Co5Ni2Al7 (C2/m), neutral Ni-on-Al antisite (next to 6 Al, 6 Co and 2 Ni), 28-atom cell
functional: PBEsol
DOS within ~0.4 eV of EF: 0.637 states/eV per atom
M_tot per cell: 0.000 μB
maximum atom-resolved spin moment: 0.000 μB